Simulation summary

| compound | method | remark | result |
|---|---|---|---|
| substitutional Cl at the O site in low-density amorphous InGaZnO4 (ρ = 4.75 g/cm³) | DD-PBE0 | a learned potential made the glass; not checked against measurements; the sites that gave a value needn't be typical | width (standard deviation) of the distribution over sites of V_O filling energies (from half a molecule of Cl2, charge going from 0 to +1, EF = E_CBM) 0.35 eV; width (standard deviation) of the distribution over sites of V_O filling energies (from half a molecule of Cl2, charge going from +2 to +1, EF = E_CBM) 0.82 eV |
| one F atom replacing one O atom in amorphous In-Ga-Zn oxide (In:Ga:Zn atomic ratio 2:1:3) | HSE06 | a learned potential made the glass; not checked against measurements; the sites that gave a value needn't be typical | width (standard deviation) of the distribution over sites of V_O filling energies (from half a molecule of F2, charge going from +2 to +1, EF = E_CBM) 0.45 eV |
| substitutional chlorine impurity (Cl_O) in an amorphous oxide of In and Ga in the atomic ratio 3:1 | HSE06 | a learned potential made the glass; not checked against measurements; the sites that gave a value needn't be typical | width (standard deviation) of the distribution over sites of V_O filling energies (from half a molecule of Cl2, charge going from 0 to +1, EF = E_CBM) 0.33 eV |
| substitutional chlorine impurity (Cl_O) in an amorphous oxide of In and Zn in the atomic ratio 2:1 | HSE06 | a learned potential made the glass; not checked against measurements | width (standard deviation) of the distribution over sites of V_O filling energies (from half a molecule of Cl2, charge going from +2 to +1, EF = E_CBM) 0.94 eV |